PBEsol predicts that the tetragonal Hf2Ti3CN4 (110) surface (I4mm) (4.4 Å thin film) has a surface energy of 1.70 J m⁻².
PET-OMat-S (machine-learned potential) gives the (10-10) surface of FeNi2 (P-62m) (5.9 Å film) a surface energy of 2.18 J m⁻².